With a dielectric-dependent hybrid+SOC, we obtain for the β-Ga1.75Al0.25O3/β-In0.5Al0.5GaO3 interface, coherently strained to (010)-oriented β-Ga1.75Al0.25O3 an electron barrier from the first layer into the second of -0.392 eV, a calculated first layer's gap of 5.310 eV and a calculated second layer's gap of 4.691 eV.

With HSE06+SOC, we obtain for the AlN/Ga0.3125Al0.6875N interface, coherently strained to (0001)-oriented AlN an electron barrier from the first layer into the second of -0.562 eV, a calculated first layer's gap of 5.636 eV and a calculated second layer's gap of 4.797 eV.

With a dielectric-dependent hybrid+SOC, we obtain for the PbGe0.25Ti0.75O3/BaTiO3 interface, coherently strained to (001)-oriented BaTiO3 (remark: this method failed a lab check: barrier for electrons) an electron barrier from the first layer into the second of -0.103 eV.

Calculations on the KTaO3/SrSn0.25Zr0.75O3 interface, coherently strained to (001)-oriented PbSnO3 with a dielectric-dependent hybrid+SOC (remark: this method failed a lab check: barrier for electrons) yield an electron barrier from the first layer into the second of 2.160 eV.

With HSE06+SOC, we obtain for the Ge/GaAs0.0625P0.75Sb0.1875 interface, coherently strained to (110)-oriented GaAs (remark: this method failed a lab check: barrier for electrons) an electron barrier from the first layer into the second of 0.254 eV.

With HSE06+SOC, we obtain for the Al0.8125Ga0.1875As0.875P0.125/GaAs interface, coherently strained to (001)-oriented GaAs an electron barrier from the first layer into the second of -0.142 eV, a hole barrier from the first layer into the second of -0.522 eV, a calculated first layer's gap of 1.968 eV and a calculated second layer's gap of 1.304 eV.

With HSE06+SOC, we obtain for the Al0.3125Ga0.6875As0.4375Sb0.5625/GaSb0.125As0.875 interface, coherently strained to (001)-oriented GaSb0.125As0.875 an electron barrier from the first layer into the second of -0.441 eV, a hole barrier from the first layer into the second of 0.363 eV, a calculated first layer's gap of 1.072 eV and a calculated second layer's gap of 0.993 eV.

With HSE06+SOC, we obtain for the Al0.125Ga0.875As0.8125P0.1875/Al0.9375Ga0.0625As0.9375P0.0625 interface, coherently strained to (001)-oriented Al0.9375Ga0.0625As an electron barrier from the first layer into the second of -0.046 eV, a hole barrier from the first layer into the second of 0.447 eV, a calculated first layer's gap of 1.561 eV and a calculated second layer's gap of 1.962 eV.

With HSE06+SOC, we obtain for the InP0.25As0.75/InP0.125As0.875 interface, coherently strained to (110)-oriented GaSb an electron barrier from the first layer into the second of -0.026 eV, a hole barrier from the first layer into the second of -0.042 eV, a calculated first layer's gap of 0.391 eV and a calculated second layer's gap of 0.323 eV.

Calculations on the In0.375Al0.625As0.25Sb0.75/AlSb0.75As0.25 interface, coherently strained to (001)-oriented Al0.0625Ga0.9375Sb with HSE06+SOC yield an electron barrier from the first layer into the second of -0.004 eV, a hole barrier from the first layer into the second of 0.199 eV, a calculated first layer's gap of 1.180 eV and a calculated second layer's gap of 1.375 eV.

Calculations on the Ge0.875Si0.125/Si interface, coherently strained to (001)-oriented Si0.5Ge0.5 with HSE06+SOC yield an electron barrier from the first layer into the second of -0.641 eV, a hole barrier from the first layer into the second of 0.657 eV, a calculated first layer's gap of 0.777 eV and a calculated second layer's gap of 0.793 eV.

With a dielectric-dependent hybrid+SOC, we obtain for the Ag0.5K0.5NbO3/PbSn0.75Hf0.25O3 interface, coherently strained to (001)-oriented KTaO3 (remark: this method failed a lab check: barrier for electrons) an electron barrier from the first layer into the second of 0.855 eV.

Calculations on the PbSnO3/LaY0.5Ga0.5O3 interface, coherently strained to (001)-oriented PbSnO3 with a dielectric-dependent hybrid+SOC (remark: this method failed a lab check: barrier for electrons) yield an electron barrier from the first layer into the second of 2.945 eV.

With HSE06+SOC, we obtain for In0.75Al0.25As/In0.4375Al0.5625As0.375Sb0.625 on GaSb(001) an electron barrier from the first layer into the second of 0.739 eV, a hole barrier from the first layer into the second of -0.279 eV, a calculated first layer's gap of 0.631 eV and a calculated second layer's gap of 1.091 eV.

Calculations on the NaNbO3/KSbO3 interface, coherently strained to (001)-oriented LSAT with a dielectric-dependent hybrid+SOC (remark: this method failed a lab check: barrier for electrons) yield an electron barrier from the first layer into the second of -1.994 eV.

With HSE06+SOC, we obtain for the Al0.9375In0.0625Sb/InAs interface, coherently strained to (001)-oriented InAs an electron barrier from the first layer into the second of -1.355 eV, a hole barrier from the first layer into the second of 0.289 eV, a calculated first layer's gap of 1.366 eV and a calculated second layer's gap of 0.300 eV.

With HSE06+SOC, we obtain for the GaAs/Ga0.6875In0.3125As interface, coherently strained to (110)-oriented GaAs an electron barrier from the first layer into the second of -0.231 eV, a hole barrier from the first layer into the second of -0.173 eV, a calculated first layer's gap of 1.304 eV and a calculated second layer's gap of 0.901 eV.

Calculations on the In0.75Ga0.25As0.5625Sb0.4375/GaSb interface, coherently strained to (001)-oriented GaSb with HSE06+SOC yield an electron barrier from the first layer into the second of 0.629 eV, a hole barrier from the first layer into the second of -0.210 eV, a calculated first layer's gap of 0.170 eV and a calculated second layer's gap of 0.589 eV.

Calculations on the AlSb/InSb0.3125As0.6875 interface, coherently strained to (110)-oriented GaSb with HSE06+SOC (remark: a layer has next to no gap) yield an electron barrier from the first layer into the second of -1.242 eV, a hole barrier from the first layer into the second of -0.150 eV, a calculated first layer's gap of 1.433 eV and a calculated second layer's gap of 0.041 eV.

Calculations on the Ge0.96875Si0.03125/ZnTe0.1875Se0.8125 interface, coherently strained to (110)-oriented Ge with HSE06+SOC (remark: this method failed a lab check: barrier for electrons) yield an electron barrier from the first layer into the second of 0.136 eV.

With HSE06+SOC, we obtain for the CdSe0.0625S0.9375/Al0.75In0.25As interface, coherently strained to (110)-oriented MgS0.8125Te0.1875 (remark: this method failed a lab check: barrier for electrons) an electron barrier from the first layer into the second of 1.019 eV.

Calculations on Si0.21875Ge0.78125/Si on Si0.75Ge0.25(110) with HSE06+SOC yield an electron barrier from the first layer into the second of -0.298 eV, a hole barrier from the first layer into the second of 0.719 eV, a calculated first layer's gap of 0.631 eV and a calculated second layer's gap of 1.052 eV.

With HSE06+SOC, we obtain for the InSb0.9375As0.0625/Mg0.0625Cd0.9375Te interface, coherently strained to (110)-oriented InSb (remark: a layer has next to no gap; this method failed a lab check: barrier for electrons) an electron barrier from the first layer into the second of 0.659 eV.

With HSE06+SOC, we obtain for the Ga0.6875In0.3125As/Ga0.1875In0.8125P interface, coherently strained to (110)-oriented Ga0.1875In0.8125P an electron barrier from the first layer into the second of 0.286 eV, a hole barrier from the first layer into the second of 0.474 eV, a calculated first layer's gap of 0.764 eV and a calculated second layer's gap of 1.524 eV.

Calculations on the BaZrO3/BiY0.75Lu0.25O3 interface, coherently strained to (001)-oriented BaZrO3 with a dielectric-dependent hybrid+SOC (remark: this method failed a lab check: barrier for electrons) yield an electron barrier from the first layer into the second of -0.419 eV.

With HSE06+SOC, we obtain for the CdSe0.9375S0.0625/Cd0.6875Hg0.3125Se interface, coherently strained to (001)-oriented GaSb an electron barrier from the first layer into the second of -0.386 eV, a hole barrier from the first layer into the second of -0.221 eV, a calculated first layer's gap of 1.412 eV and a calculated second layer's gap of 0.804 eV.

With HSE06+SOC, we obtain for the MgS/Ga0.8125Al0.1875As interface, coherently strained to (110)-oriented GaAs (remark: this method failed a lab check: barrier for electrons) an electron barrier from the first layer into the second of -0.337 eV.

Calculations on Ge/Si0.6875Ge0.3125 on Ge(001) with HSE06+SOC yield an electron barrier from the first layer into the second of -0.518 eV, a hole barrier from the first layer into the second of 0.371 eV, a calculated first layer's gap of 0.716 eV and a calculated second layer's gap of 0.568 eV.

Calculations on SrHf0.25Ge0.75O3/K0.5Na0.5NbO3 on SrTiO3(001) with a dielectric-dependent hybrid+SOC (remark: this method failed a lab check: barrier for electrons) yield an electron barrier from the first layer into the second of -1.443 eV.

Calculations on LaAl0.5Y0.5O3/KNbO3 on LaAl0.5Y0.5O3(001) with a dielectric-dependent hybrid+SOC (remark: this method failed a lab check: barrier for electrons) yield an electron barrier from the first layer into the second of -3.650 eV.

Calculations on Ba0.5Sr0.5TiO3/NaNb0.75Sb0.25O3 on PbGeO3(001) with a dielectric-dependent hybrid+SOC (remark: this method failed a lab check: barrier for electrons) yield an electron barrier from the first layer into the second of -0.061 eV.

With a dielectric-dependent hybrid+SOC, we obtain for PbSnO3/BaZr0.5Sn0.5O3 on BaSnO3(001) (remark: this method failed a lab check: barrier for electrons) an electron barrier from the first layer into the second of 2.806 eV.